Simulation summary

bare Mo(110) versus amorphous SiO2 with 4.1 OH per nm², initial uptake of tricarbonyl(trimethylenemethane)ruthenium after the inhibitor (dimethylamino)trimethylsilane (100 Pa; a layer with a one-molecule gap in each cell wherever it stays), precursor at 10 Pa; transition-state theory on optB88-vdW//r2SCAN+rVV10 (no better than guessing on published processes) (remark: r2SCAN+rVV10 missed its lab check on sticking probabilities; first steps on ideal surfaces, not a film's selectivity; one patch of a glass that a learned potential made; the reference surface relaxed to a lower form; the slab has a lower form; this approach missed its lab check on selectivity; uptake on Mo(110) may be too high; uptake on SiO2 is rough); base-10 logarithm of the uptake rate on Mo(110) relative to SiO$_2$ at 150 °C 15.8